Computed values

compound; space group; system; functional; remark; result
Fe2CoPt3; Cmmm; (010) surface, 17.0 Å film; DFT-r2SCAN; -; E_vac − E_F 4.87 eV
WCoGe; P-62m; (10-10) surface, 20.7 Å film; DFT (LDA); doubtful: it includes the strain energy of another functional's geometry; E_surf 2.97 J/m²